Computed values

r2SCAN + SOC predicts that LiTi3Se6 (P-3m1) has a magnetic anisotropy constant of -0.084 MJ/m³, a magnetic anisotropy energy of -0.054 meV per magnetic atom and a spin magnetisation of 0.05 T.
r2SCAN + SOC predicts that F6 In1 Mo1 Pb1 (P-31c) has a magnetic anisotropy constant of 0.67 MJ/m³, a magnetic anisotropy energy of 0.69 meV per magnetic atom, a magnetic anisotropy field of 8.0 T, a magnetic hardness parameter of 4.35 and a bound on the energy product of 9 kJ/m³.
r2SCAN + SOC predicts that Zr3Ti2Co3 (Cmcm) has a magnetic anisotropy constant of 0.031 MJ/m³ and a magnetic anisotropy energy of 0.026 meV per magnetic atom.
r2SCAN + SOC gives L10 MnAl a magnetic anisotropy constant of -0.19 MJ/m³ and a magnetic anisotropy energy of -0.032 meV per magnetic atom. Experimentally, MnAl (L1_0) has a magnetic anisotropy constant of 1.7 MJ/m³ (298 K, uniaxial constant Ku).
r2SCAN + SOC gives Y2Fe5B4 (Fmmm) a magnetic anisotropy constant of 0.61 MJ/m³, a magnetic anisotropy energy of 0.099 meV per magnetic atom, a magnetic anisotropy field of 3.4 T, a magnetic hardness parameter of 1.95 and a bound on the energy product of 40 kJ/m³.
r2SCAN + SOC gives Cs2LiVF6 (C2/m) a magnetic anisotropy constant of 0.028 MJ/m³ and a magnetic anisotropy energy of 0.030 meV per magnetic atom.
r2SCAN + SOC predicts that Sr6ZnRu2O12 (C2/m) has a magnetic anisotropy constant of 0.063 MJ/m³ and a magnetic anisotropy energy of 0.057 meV per magnetic atom.
r2SCAN + SOC predicts that Cu1 Fe5 (Cmmm) has a magnetic anisotropy constant of 0.17 MJ/m³, a magnetic anisotropy energy of 0.015 meV per magnetic atom, a magnetic anisotropy field of 0.19 T, a magnetic hardness parameter of 0.21 and a bound on the energy product of 309 kJ/m³.